1. Ti₈NiZn₃(106) surface in P4/mmm, #123, no spin: DFT-r2SCAN surface energy σ 2.0 J/m²
2. Ga7AlO12 in P-1: DFT-HSE06 total magnetic moment per atom 0.0 Bohr magnetons per atom
3. Sc₂FeAl₄Si₂(001) surface in I4/mmm, #139: DFT-r2SCAN workfunction 3.4 eV
4. In₇AlSe₂₀ in Cm, #8: DFT-HSE06 calculated band gap including spin-orbit coupling 1.69 eV
5. TiMn₂Ga₅ in I4/mmm, #139: DFT-r2SCAN V/N 15 Å³ per atom
6. La₆WO₁₂ in R3̄, #148, Na at an interstitial site: r²SCAN, against HSE06's band edges donor ionization energy 0.97 eV, depth of the defect's deepest level from the nearer band edge 0.97 eV
7. InV₂O₆(201̄) surface in C2/m, #12: DFT-r2SCAN (remark: perhaps lowered by a distortion) surface energy σ 0.8 J/m²
8. K2Te3 in Pnma, (011) surface: DFT-r2SCAN r2SCAN molecular adsorption energy of CH₄ -0.07 eV
9. matlockite-type strontium fluoride chloride in P4/nmm, #129: r²SCAN+rVV10 mass per unit volume 4.05 g/cm³, energy above the convex hull of competing phases -63 meV atom⁻¹, E_coh per atom 5.06 eV atom⁻¹
10. PdTl₂As in R3m, #160: DFT-r2SCAN total magnetic moment per atom 0.0 Bohr magnetons per atom
11. Al₆Ge₅ in R3̄c, #167: DFT-r2SCAN ΔE for the lowest-energy site swap of two unlike atoms 1.08 eV
12. W₃Ge₄ in I4/mmm, #139: DFT-r2SCAN bulk modulus B 208 GPa
13. monazite-type neodymium orthoarsenate(011) surface: DFT-r2SCAN surface energy σ 0.6 J/m²
14. coesite (silicon(IV) oxide): r²SCAN (on a learned potential's structures, which DFT didn't relax again where its forces were small, with any size correction from that potential's own relaxations) copper interstitial migration energy along the most favorable pathway 0.286 eV
15. LiMgPdGa in F4̄3m, #216: r²SCAN+rVV10 ΔEf -0.5 eV atom⁻¹
16. ZrSn₂O₆ in P3̄1m, #162, Cu at an interstitial site: r²SCAN, against HSE06's band edges donor ionization energy 0.92 eV, depth of the defect's deepest level from the nearer band edge 1.84 eV, acceptor level above the VBM 4.09 eV